compound  symmetry  case  theory  remark  IP [eV]  experimental value
tin bismuth selenide (SnBiSe3)  P2_1/m  (010)-oriented surface, 8.1 Å thin film  DFT (PBEsol)  -  4.9  -
yttrium indium iodide (YInI6)  -  neutral vacant iodine site (Va_I) in a sheet, supercell size: 32 atoms  DFT (PBEsol)  -  5.0  -
barium calcium germanide (BaCaGe)  Pnma  (100)-oriented surface, 4.2 Å thin film  WC  -  1.3  -
InGaS2Se  Cmc21  sheet, 1 layer  SCAN+rVV10  -  6.9  -
Na2PtS2  Immm  (010) surface, 16.5 Å film  r2SCAN+D3(BJ)-ATM  -  4.9  -
silver aluminum oxide (AgAlO2)  -  (100) surface slab, ~11 Å thick, outermost Ag replaced by Cu  DFT (PBEsol)  -  4.7  -
Sr2CuGaO3S  P4/nmm  (100)-oriented surface, 9.6 Å thin film  hybrid DFT (HSE06)  -  3.6  -
Ga2TeS  P-3m1  isolated sheet, 1 layer thick  r2SCAN+D3(BJ)  doubtful  5.0  -
B4P2AsSb  R3m  (11-20)-oriented surface, 8.4 Å thin film  DFT (r2SCAN)  -  5.2  -
Ga2AlN2P  Imm2  (100)-oriented surface, 10.2 Å thin film  r2SCAN+SOC  -  5.6  -
calcium tin telluride (CaSn2Te3)  Immm  (100)-oriented surface, 11.2 Å thin film  DFT (r2SCAN)  -  4.2  -
CaF2  Fm-3m  (311) surface, 8.2 Å film  r2SCAN+rVV10  -  7.3  CaF2 (Fm-3m): ionisation energy = 11.96 eV (printed as work function, counted from valence band top)